Calculated properties

[r2SCAN on HSE06 geometries] α-quartz SiO2 in P3221, Ir on Si's site, charge 0, spin 3/2, about C1 symmetry, nucleus: O with 1 Si at 1.61 Å and 1 Ir at 1.84 Å, part of the defect, 1.84 Å from the atom with the most spin: quadrupolar coupling constant χ of oxygen-17 = -4.70 MHz, spin density integrated over the atom's Voronoi cell = 0.273 electrons
[r2SCAN on HSE06 geometries] baddeleyite-type HfO2, Y_Hf center, charge 0, spin 1/2, about C1 symmetry, nucleus: O with 3 Hf at 2.04 to 2.16 Å, 2.74 Å from the atom with the most spin (remark: a lower, rearranged state exists): quadrupolar coupling constant χ of oxygen-17 = -1.52 MHz, spin density integrated over the atom's Voronoi cell = 0.085 electrons